{"compound": "CaHfS3", "space_group": "Pnma", "system": "Li on Ca's site", "method": "r²SCAN with HSE06 band edges", "remark": "further charges may be stable", "(−1/+3) thermodynamic transition level above the valence band edge [eV]": 0.32, "(−1/+3) thermodynamic transition level below the conduction band edge [eV]": 2.02}
{"compound": "BaAg2GeSe4", "space_group": "I222, No. 23", "system": "strontium substitutional on silver", "method": "r²SCAN+rVV10 with HSE06 band edges", "remark": "further charges may be stable", "(−1/+1) thermodynamic transition level above the valence band edge [eV]": 0.78, "(−1/+1) thermodynamic transition level below the conduction band edge [eV]": 0.14}
{"compound": "W2MoTe2Se4", "space_group": "P-6m2", "system": "Se vacancy, site 2h at 1/3 2/3 0.25", "method": "r²SCAN+rVV10 with HSE06 band edges", "(−1/0) thermodynamic transition level above the valence band edge [eV]": 0.86, "(−1/0) thermodynamic transition level below the conduction band edge [eV]": 0.28, "(−2/−1) thermodynamic transition level above the valence band edge [eV]": 1.00, "(−2/−1) thermodynamic transition level below the conduction band edge [eV]": 0.15}
{"compound": "9R perovskite BaSiO3", "system": "carbon substitutional on oxygen, Wyckoff position 9e at (0.5, 0, 0)", "method": "r²SCAN with HSE06 band edges", "remark": "further charges may be stable", "(−2/−1) thermodynamic transition level above the valence band edge [eV]": 3.50, "(−2/−1) thermodynamic transition level below the conduction band edge [eV]": 1.81}
{"compound": "orthorhombic CaGeO3 perovskite", "system": "thulium substitutional on calcium", "method": "r²SCAN with HSE06 band edges", "remark": "4f levels left out", "(0/+1) thermodynamic transition level above the valence band edge [eV]": 3.86, "(0/+1) thermodynamic transition level below the conduction band edge [eV]": 0.02}
{"compound": "Al4CO4", "space_group": "Cmc21", "system": "O vacancy, site 4a at 0 0.2 0.84", "method": "DD-RSH-CAM", "(+1/+2) thermodynamic transition level above the valence band edge [eV]": 2.98, "(+1/+2) thermodynamic transition level below the conduction band edge [eV]": 3.73, "(0/+1) thermodynamic transition level above the valence band edge [eV]": 3.26, "(0/+1) thermodynamic transition level below the conduction band edge [eV]": 3.46, "(−1/0) thermodynamic transition level above the valence band edge [eV]": 6.23, "(−1/0) thermodynamic transition level below the conduction band edge [eV]": 0.49}
{"compound": "Al2SiTe", "space_group": "I-42d", "system": "Te on Al's site", "method": "HSE06", "(0/+1) thermodynamic transition level above the valence band edge [eV]": 0.33, "(0/+1) thermodynamic transition level below the conduction band edge [eV]": 1.26, "(−1/0) thermodynamic transition level above the valence band edge [eV]": 0.84, "(−1/0) thermodynamic transition level below the conduction band edge [eV]": 0.74}
{"compound": "GaAl4Sb5", "space_group": "Imm2", "system": "Si on Ga's site", "method": "HSE06", "remark": "further charges may be stable", "(−1/+1) thermodynamic transition level above the valence band edge [eV]": 1.48, "(−1/+1) thermodynamic transition level below the conduction band edge [eV]": 0.12}
{"compound": "Al2CS", "space_group": "I-42d", "system": "S on C's site", "method": "HSE06", "remark": "further charges may be stable", "(+1/+2) thermodynamic transition level above the valence band edge [eV]": 2.34, "(+1/+2) thermodynamic transition level below the conduction band edge [eV]": 0.18, "(0/+1) thermodynamic transition level above the valence band edge [eV]": 2.48, "(0/+1) thermodynamic transition level below the conduction band edge [eV]": 0.05}
{"compound": "cubic CsK2Sb", "system": "barium substitutional on potassium", "method": "r²SCAN+rVV10 with HSE06 band edges", "(0/+1) thermodynamic transition level above the valence band edge [eV]": 1.76, "(0/+1) thermodynamic transition level below the conduction band edge [eV]": 0.01}
{"compound": "CaGaO(BO3)", "space_group": "Ccc2, No. 37", "system": "fluorine substitutional on oxygen, 8d site (0.15, 0.37, 0.73)", "method": "r²SCAN with HSE06 band edges", "remark": "further charges may be stable", "(−1/+1) thermodynamic transition level above the valence band edge [eV]": 4.52, "(−1/+1) thermodynamic transition level below the conduction band edge [eV]": 1.33}
{"compound": "aragonite-type PrBO3", "system": "oxygen interstitial", "method": "DD-RSH-CAM", "remark": "further charges may be stable; 4f levels left out", "(0/+1) thermodynamic transition level above the valence band edge [eV]": 1.74, "(0/+1) thermodynamic transition level below the conduction band edge [eV]": 6.29, "(−2/0) thermodynamic transition level above the valence band edge [eV]": 3.61, "(−2/0) thermodynamic transition level below the conduction band edge [eV]": 4.42}
{"compound": "MgTeO4", "space_group": "P2/c, No. 13", "system": "antimony substitutional on tellurium", "method": "DD-RSH-CAM", "remark": "further charges may be stable", "(−1/0) thermodynamic transition level above the valence band edge [eV]": 2.63, "(−1/0) thermodynamic transition level below the conduction band edge [eV]": 2.70}
{"compound": "InSiSe3", "space_group": "C2/m, No. 12", "system": "bromine substitutional on selenium, 4i Wyckoff site with reduced coordinates (0.31, 0, 0.39)", "method": "DD-RSH-CAM", "(−1/+1) thermodynamic transition level above the valence band edge [eV]": 1.20, "(−1/+1) thermodynamic transition level below the conduction band edge [eV]": 0.24}
{"compound": "wurtzite AlN", "space_group": "P6_3mc, No. 186", "system": "carbon substitutional on nitrogen", "method": "PBE0", "remark": "C_N(+4) may not be converged", "(+1/+4) thermodynamic transition level above the valence band edge [eV]": 0.64}
{"compound": "Ga3O3(PO4)", "space_group": "R3m, No. 160", "system": "nitrogen substitutional on oxygen, 3a (0, 0, 0.82)", "method": "HSE06", "(0/+1) thermodynamic transition level above the valence band edge [eV]": 1.09, "(0/+1) thermodynamic transition level below the conduction band edge [eV]": 4.34, "(−1/0) thermodynamic transition level above the valence band edge [eV]": 1.81, "(−1/0) thermodynamic transition level below the conduction band edge [eV]": 3.62}